First-principles data

- t-Hf₀.₅Zr₀.₅O₂ (space group P42/nmc) co-doped with 3.12% Y and 3.12% Sc on cation sites plus 1.56% compensating V_O per O site, no applied stress, one SQS realization with cell contents Hf₁₅Zr₁₅YScO₆₃: r²SCAN+rVV10 CN_eff(Sc) 6.0, mean Sc bond length 2.138 Å, CN_eff(O) 3.4, mean O bond length 2.152 Å
- tetragonal (P42/nmc) ZrO2 with Sc on 6.25% of the cation sites and compensating vacancies on 1.56% of the O sites, clamped to the polar phase's (001) plane at -3% biaxial strain, in its own lowest orientation, one quasi-random Zr30Sc2O63 cell: r²SCAN+rVV10 CN_eff(Sc) 6.1, mean Sc bond length 2.124 Å, CN_eff(Zr) 6.7, mean Zr bond length 2.141 Å, CN_eff(O) 3.4, mean O bond length 2.141 Å
- perovskite-type GdScO₃, (001) epilayer with -3% biaxial strain, sp. gr. P21/m: r²SCAN+rVV10 (remark: not checked against measurements) CN_eff(Sc) 5.9, maximum displacement of scandium atoms from their ideal sites 0.00 Å, maximum displacement of oxygen atoms from their ideal sites 0.74 Å
- wurtzite AlN with Sc on 25% of the cation sites, with the dopants filling adjacent basal planes in turn, stress-free, Al36Sc12N48 cell: r²SCAN+rVV10 CN_eff(Sc) 3.9, mean Sc bond length 2.024 Å, CN_eff(Al) 4.0, mean Al bond length 1.915 Å, CN_eff(N) 3.9, mean N bond length 1.937 Å
- P21/c Hf₀.₅Zr₀.₅O₂ with 18.8% of the cations replaced by Sc, charge-balanced by O vacancies at 4.69% site concentration, no applied stress, one SQS realization with cell contents Hf₁₃Zr₁₃Sc₆O₆₁: r²SCAN+rVV10 CN_eff(Sc) 6.1, mean Sc bond length 2.119 Å, CN_eff(Hf) 6.5, mean Hf bond length 2.116 Å, CN_eff(Zr) 6.5, mean Zr bond length 2.135 Å
- Pca2₁ HfO₂ with 6.25% Sc on cation sites, compensated by vacancies on 1.56% of O sites, (111) film, -3% biaxial strain, one Hf₃₀Sc₂O₆₃ SQS: r²SCAN+rVV10 CN_eff(Sc) 6.3, mean Sc bond length 2.112 Å, CN_eff(Hf) 6.7, mean Hf bond length 2.106 Å, CN_eff(O) 3.4, mean O bond length 2.105 Å
- P42/nmc Hf₀.₅Zr₀.₅O₂ containing 6.25 cation% Sc, compensating O vacancies on 1.56% and further uncompensated O vacancies on 3.12% of the O sites, no applied stress, one SQS realization with cell contents Hf₁₅Zr₁₅Sc₂O₆₁: r²SCAN+rVV10 CN_eff(Sc) 6.3, mean Sc bond length 2.152 Å, CN_eff(Hf) 6.6, mean Hf bond length 2.130 Å, CN_eff(Zr) 6.3, mean Zr bond length 2.155 Å
- tetragonal (P42/nmc) ZrO2 with Sc on 3.12% of the cation sites and F on 1.56% of the anion sites, stress-free, one quasi-random Zr31ScO63F cell: r²SCAN+rVV10 CN_eff(Sc) 6.1, mean Sc bond length 2.131 Å, CN_eff(Zr) 6.7, mean Zr bond length 2.155 Å, CN_eff(O) 3.3, mean O bond length 2.154 Å
- Pca2₁ Hf₀.₅Zr₀.₅O₂ with 6.25% Sc on cation sites, compensated by vacancies on 1.56% of O sites, epitaxially strained to the (001) plane of the polar phase at -2% biaxial strain, in its own lowest-energy orientation, single Hf₁₅Zr₁₅Sc₂O₆₃ SQS: r²SCAN+rVV10 CN_eff(Sc) 6.2, mean Sc bond length 2.134 Å, CN_eff(Hf) 6.7, mean Hf bond length 2.127 Å, CN_eff(Zr) 6.6, mean Zr bond length 2.139 Å
- anatase TiO₂:Sc,H (1 Sc replacing Ti, 1 interstitial H, 16-formula-unit cell), min-energy config. found, stress = 0, SG Pm: r²SCAN+rVV10 (remark: not checked against measurements) CN_eff(Sc) 5.9, maximum displacement of scandium atoms from their ideal sites 0.03 Å, maximum displacement of oxygen atoms from their ideal sites 0.45 Å, mean hydrogen–ligand distance 0.975 Å, shortest nearest-neighbour bond length at H sites 0.975 Å, CN_eff(H) 1
- Sc+Ta co-substituted HfO₂ with the tetragonal P42/nmc structure (cation-site fractions: 6.25% Sc, 6.25% Ta), no applied stress, one SQS realization with cell contents Hf₂₈Sc₂Ta₂O₆₄: r²SCAN+rVV10 CN_eff(Sc) 6.0, mean Sc bond length 2.138 Å, CN_eff(Hf) 6.5, mean Hf bond length 2.131 Å, CN_eff(Ta) 5.8, mean Ta bond length 2.006 Å
- anatase TiO2 with 3 Sc for Ti and 1 interstitial Sc in 12 formula units, lowest arrangement found, stress-free, space group P1: r²SCAN+rVV10 (remark: not checked against measurements) CN_eff(Sc) 5.7, maximum displacement of oxygen atoms from their ideal sites 0.29 Å
- polar orthorhombic (Pca21) ZrO2 with Sc on 3.12% of the cation sites and Ta on 3.12% of the cation sites, stress-free, one quasi-random Zr30ScTaO64 cell: r²SCAN+rVV10 CN_eff(Sc) 6.7, mean Sc bond length 2.163 Å, CN_eff(Zr) 6.7, mean Zr bond length 2.145 Å, CN_eff(Ta) 6.6, mean Ta bond length 2.044 Å
- polar orthorhombic (Pca21) Hf0.5Zr0.5O2 with Sc on 6.25% of the cation sites and Ta on 6.25% of the cation sites, stress-free, one quasi-random Hf14Zr14Sc2Ta2O64 cell: r²SCAN+rVV10 CN_eff(Sc) 6.6, mean Sc bond length 2.154 Å, CN_eff(Hf) 6.7, mean Hf bond length 2.130 Å, CN_eff(Zr) 6.8, mean Zr bond length 2.143 Å
- O-deficient Sc-doped monoclinic ZrO₂ (P21/c), 6.25% of cations replaced by Sc, 1.56% of O sites vacant to balance the dopant and 1.56% more vacant and uncompensated, no applied stress, one SQS realization with cell contents Zr₃₀Sc₂O₆₂: r²SCAN+rVV10 CN_eff(Sc) 6.3, mean Sc bond length 2.131 Å, CN_eff(Zr) 6.5, mean Zr bond length 2.137 Å, CN_eff(O) 3.4, mean O bond length 2.138 Å
- ZrO₂:(Sc,Ta) in the polar Pca2₁ phase, on 12.5% and 12.5% of cation sites respectively, no applied stress, one SQS realization with cell contents Zr₂₄Sc₄Ta₄O₆₄: r²SCAN+rVV10 CN_eff(Sc) 6.6, mean Sc bond length 2.155 Å, CN_eff(Zr) 6.7, mean Zr bond length 2.142 Å, CN_eff(Ta) 6.5, mean Ta bond length 2.041 Å